[DFT-r2SCAN] SiPN3 (space group Cc): single-crystal elastic constant C11 = 256 GPa, single-crystal elastic constant C12 = 76.8 GPa, single-crystal elastic constant C13 = 29.5 GPa, single-crystal elastic constant C22 = 408 GPa, single-crystal elastic constant C23 = 54.0 GPa, single-crystal elastic constant C33 = 373 GPa
[r2SCAN+U and HSE06] huntite-type ErFe3B4O12 (space group R32): single-crystal elastic constant C11 = 352 GPa, single-crystal elastic constant C12 = 184 GPa, single-crystal elastic constant C13 = 110 GPa, single-crystal elastic constant C33 = 225 GPa, single-crystal elastic constant C44 = 50.1 GPa, single-crystal elastic constant C14 = 29.0 GPa
[DFT-r2SCAN] Bi6Cr2O15 (space group Ccc2): single-crystal elastic constant C44 = 14.9 GPa, single-crystal elastic constant C55 = 17.3 GPa, single-crystal elastic constant C66 = 26.5 GPa
[PBEsol+U] EuLiPSe4 (space group Ama2): single-crystal elastic constant C44 = 13.4 GPa, single-crystal elastic constant C55 = 16.5 GPa, single-crystal elastic constant C66 = 15.4 GPa
[DFT-r2SCAN] lanthanum silver tin sulfide La3AgSnS7 (space group P6_3): single-crystal elastic constant C11 = 103 GPa, single-crystal elastic constant C12 = 33.9 GPa, single-crystal elastic constant C13 = 48.6 GPa, single-crystal elastic constant C33 = 80.5 GPa, single-crystal elastic constant C44 = 33.6 GPa
[DFT-r2SCAN] SrYAl3O7 (space group Cmm2): single-crystal elastic constant C11 = 257 GPa, single-crystal elastic constant C12 = 68.7 GPa, single-crystal elastic constant C13 = 76.1 GPa, single-crystal elastic constant C22 = 208 GPa, single-crystal elastic constant C23 = 60.1 GPa, single-crystal elastic constant C33 = 204 GPa
[r2SCAN+rVV10 and r2SCAN] C5H4MgN2O5 (space group P2_1): single-crystal elastic constant C44 = 18.7 GPa, single-crystal elastic constant C55 = 21.3 GPa, single-crystal elastic constant C66 = 20.2 GPa, single-crystal elastic constant C15 = -8.2 GPa, single-crystal elastic constant C25 = -5.1 GPa, single-crystal elastic constant C35 = -4.1 GPa
[PBEsol+U] FeCuP2O7 (space group P1): single-crystal elastic constant C11 = 222 GPa, single-crystal elastic constant C12 = 82.1 GPa, single-crystal elastic constant C13 = 100 GPa, single-crystal elastic constant C22 = 209 GPa, single-crystal elastic constant C23 = 123 GPa, single-crystal elastic constant C33 = 219 GPa
[r2SCAN+rVV10 and r2SCAN] AsP5 (space group Cm): single-crystal elastic constant C44 = 53.3 GPa, single-crystal elastic constant C55 = 12.7 GPa, single-crystal elastic constant C66 = 14.0 GPa, single-crystal elastic constant C15 = 3.4 GPa, single-crystal elastic constant C25 = 2.3 GPa, single-crystal elastic constant C35 = 5.7 GPa
[r2SCAN+rVV10 and r2SCAN] InCuSiTe4 (space group I-4): single-crystal elastic constant C11 = 53.8 GPa, single-crystal elastic constant C12 = 18.5 GPa, single-crystal elastic constant C13 = 30.0 GPa, single-crystal elastic constant C33 = 46.5 GPa, single-crystal elastic constant C44 = 28.0 GPa, single-crystal elastic constant C66 = 19.1 GPa
[r2SCAN+rVV10 and r2SCAN] 6H-CdI2 (space group P3m1): single-crystal elastic constant C11 = 45.5 GPa, single-crystal elastic constant C12 = 17.4 GPa, single-crystal elastic constant C13 = 8.5 GPa, single-crystal elastic constant C33 = 22.4 GPa, single-crystal elastic constant C44 = 5.7 GPa, single-crystal elastic constant C14 = 0.3 GPa
[DFT-r2SCAN] LaYO4 (space group Cm): single-crystal elastic constant C44 = 67.3 GPa, single-crystal elastic constant C55 = 79.4 GPa, single-crystal elastic constant C66 = 63.9 GPa, single-crystal elastic constant C15 = -14.3 GPa, single-crystal elastic constant C25 = 9.9 GPa, single-crystal elastic constant C35 = 21.4 GPa
[DFT-r2SCAN] ScSnO2F (space group P4mm): single-crystal elastic constant C11 = 148 GPa, single-crystal elastic constant C12 = 67.5 GPa, single-crystal elastic constant C13 = 48.5 GPa, single-crystal elastic constant C33 = 38.8 GPa, single-crystal elastic constant C44 = 22.3 GPa, single-crystal elastic constant C66 = 93.2 GPa
[r2SCAN+U and HSE06] silver nickel ruthenium oxide AgNi2RuO6 (space group R3): single-crystal elastic constant C15 = 1.7 GPa
[r2SCAN+U and HSE06] nickel tantalum oxide NiTaO4 (space group I4_1md): single-crystal elastic constant C11 = 371 GPa, single-crystal elastic constant C12 = 33.7 GPa, single-crystal elastic constant C13 = 137 GPa, single-crystal elastic constant C33 = 380 GPa, single-crystal elastic constant C44 = 100 GPa, single-crystal elastic constant C66 = 37.7 GPa
[DFT-r2SCAN] ABW-type AlCsSiO4: single-crystal elastic constant C44 = 53.0 GPa, single-crystal elastic constant C55 = 20.8 GPa, single-crystal elastic constant C66 = 42.0 GPa
[DFT-r2SCAN] indium gallium nitride InGaN2 (space group Pmc2_1): single-crystal elastic constant C44 = 72.0 GPa, single-crystal elastic constant C55 = 67.9 GPa, single-crystal elastic constant C66 = 71.1 GPa
[r2SCAN and PBEsol+U] FeCu4Ge2S7 (space group C2): single-crystal elastic constant C11 = 130 GPa, single-crystal elastic constant C12 = 67.5 GPa, single-crystal elastic constant C13 = 49.5 GPa, single-crystal elastic constant C22 = 112 GPa, single-crystal elastic constant C23 = 70.2 GPa, single-crystal elastic constant C33 = 127 GPa
[r2SCAN+rVV10 and r2SCAN] sulvanite-type TaCu3Te4: single-crystal elastic constant C11 = 69.8 GPa, single-crystal elastic constant C12 = 22.2 GPa, single-crystal elastic constant C44 = 25.7 GPa
[DFT-r2SCAN] barium strontium yttrium oxide BaSrY4O8 (space group Pmc2_1): single-crystal elastic constant C11 = 271 GPa, single-crystal elastic constant C12 = 86.5 GPa, single-crystal elastic constant C13 = 71.0 GPa, single-crystal elastic constant C22 = 215 GPa, single-crystal elastic constant C23 = 73.0 GPa, single-crystal elastic constant C33 = 184 GPa
[r2SCAN+rVV10 and r2SCAN] MgCaSrSbAs (space group Cmc2_1): single-crystal elastic constant C11 = 97.2 GPa, single-crystal elastic constant C12 = 34.4 GPa, single-crystal elastic constant C13 = 20.5 GPa, single-crystal elastic constant C22 = 81.2 GPa, single-crystal elastic constant C23 = 17.6 GPa, single-crystal elastic constant C33 = 74.9 GPa
[DFT-r2SCAN] lead aluminum oxide PbAl2O4 (space group Ama2): single-crystal elastic constant C11 = 143 GPa, single-crystal elastic constant C12 = 48.7 GPa, single-crystal elastic constant C13 = 39.0 GPa, single-crystal elastic constant C22 = 129 GPa, single-crystal elastic constant C23 = 39.7 GPa, single-crystal elastic constant C33 = 142 GPa
[DFT-r2SCAN] CsMoO11N3 (space group C2): single-crystal elastic constant C44 = 4.3 GPa, single-crystal elastic constant C55 = 5.8 GPa, single-crystal elastic constant C66 = 7.3 GPa, single-crystal elastic constant C15 = -3.1 GPa, single-crystal elastic constant C25 = 0.1 GPa, single-crystal elastic constant C35 = -1.3 GPa
[r2SCAN+rVV10 and r2SCAN] zinc beryllium telluride ZnBeTe2 (space group Pna2_1): single-crystal elastic constant C11 = 102 GPa, single-crystal elastic constant C12 = 38.0 GPa, single-crystal elastic constant C13 = 25.2 GPa, single-crystal elastic constant C22 = 104 GPa, single-crystal elastic constant C23 = 25.8 GPa, single-crystal elastic constant C33 = 123 GPa
[r2SCAN+rVV10 and PBEsol+U] silver manganese indium telluride AgMnInTe3 (space group Cm): single-crystal elastic constant C44 = 15.5 GPa, single-crystal elastic constant C55 = 13.3 GPa, single-crystal elastic constant C66 = 9.2 GPa, single-crystal elastic constant C15 = -0.9 GPa, single-crystal elastic constant C25 = -3.9 GPa, single-crystal elastic constant C35 = 6.1 GPa
[DFT-r2SCAN] BiTaO4 (space group Pnc2): single-crystal elastic constant C11 = 184 GPa, single-crystal elastic constant C12 = 118 GPa, single-crystal elastic constant C13 = 47.3 GPa, single-crystal elastic constant C22 = 205 GPa, single-crystal elastic constant C23 = 91.2 GPa, single-crystal elastic constant C33 = 143 GPa
[r2SCAN+U and HSE06] SnMnGeO6 (space group P4_2nm): single-crystal elastic constant C11 = 299 GPa, single-crystal elastic constant C12 = 199 GPa, single-crystal elastic constant C13 = 154 GPa, single-crystal elastic constant C33 = 502 GPa, single-crystal elastic constant C44 = 129 GPa, single-crystal elastic constant C66 = 229 GPa
[r2SCAN+rVV10 and r2SCAN] CdMgGe2As4 (space group I-4): single-crystal elastic constant C16 = -1.0 GPa
[r2SCAN and HSE06] Cu2VO7As (space group Cm): single-crystal elastic constant C11 = 37.3 GPa, single-crystal elastic constant C12 = 36.0 GPa, single-crystal elastic constant C13 = 56.3 GPa, single-crystal elastic constant C22 = 201 GPa, single-crystal elastic constant C23 = 103 GPa, single-crystal elastic constant C33 = 179 GPa
[DFT-r2SCAN] Ag3SiF7 (space group Cm): single-crystal elastic constant C11 = 43.5 GPa, single-crystal elastic constant C12 = 30.5 GPa, single-crystal elastic constant C13 = 47.8 GPa, single-crystal elastic constant C22 = 64.2 GPa, single-crystal elastic constant C23 = 51.1 GPa, single-crystal elastic constant C33 = 77.8 GPa
[DFT-r2SCAN] strontium yttrium aluminum oxide Sr6Y2Al4O15 (space group C2): single-crystal elastic constant C44 = 55.7 GPa, single-crystal elastic constant C55 = 67.6 GPa, single-crystal elastic constant C66 = 54.5 GPa, single-crystal elastic constant C15 = -5.6 GPa, single-crystal elastic constant C25 = 3.9 GPa, single-crystal elastic constant C35 = -2.5 GPa
[DFT-r2SCAN] half-Heusler IrTiAs (space group F-43m): single-crystal elastic constant C11 = 255 GPa, single-crystal elastic constant C12 = 150 GPa, single-crystal elastic constant C44 = 84.7 GPa